At the DFT-PBEsol level, PbSi$_{11}$ [P3m1, No. 156] (remark: without LO-TO splitting) shows a highest zone-center phonon frequency of 488 cm-1.